{"compound": "F6 Nb1 Zr1", "space_group": "Fm3̄m", "system": "constrained to the TiNbF₆ lattice", "method": "SevenNet-l3i5 (machine-learned potential)", "frequency of the lowest Γ-point optical mode (negative values denote imaginary frequencies) [cm-1]": -132.4}
{"compound": "Cu4 Sb1 Sn1", "space_group": "R3̄m", "method": "HSE06", "remark": "without LO-TO splitting", "highest optical phonon frequency at Γ [cm-1]": 217}
{"compound": "SbAs3O4F4", "space_group": "P1", "method": "r2SCAN+D3(BJ)", "computed minimum direct energy gap [eV]": 4.549}
{"compound": "Au1 V1", "space_group": "P4/nmm", "system": "under 16 GPa", "method": "HSE06", "DOS near EF (about ±0.2 eV) [states/eV per atom]": 0.410, "spin polarization near the Fermi level [%]": 24.19, "highest spin magnetic moment among all atomic sites [μB]": 0.876}